DFT results

formula, symmetry, system, functional, result
MoN2Ti3, Imm2, "(010) face, d_slab = 6.3 Å", PBE, DOS near E_F (about ±0.2 eV) 1.033 states/eV per atom
CoFeMn, P3m1, -, PBEsol, DOS near E_F (about ±0.4 eV) 1.495 states/eV per atom; spin polarization near the Fermi level -2.46 %; maximum local spin moment 0.618 Bohr magnetons